| Crystal | Space group | System | Method | Quadrupole coupling eQVzz/h of ⁶⁷Zn [MHz] | Net spin on the atom (in its Voronoi cell) [electrons] |
|---|---|---|---|---|---|
| wurtzite ZnO | P63mc | Se on O's site, charge +1, spin 1/2, about C1 symmetry, nucleus: Zn with 3 O at 1.93 to 1.95 Å and 1 Se at 2.39 Å, 2.39 Å from the atom with the most spin | r²SCAN on HSE06 geometries | 27.8 | 0.026 |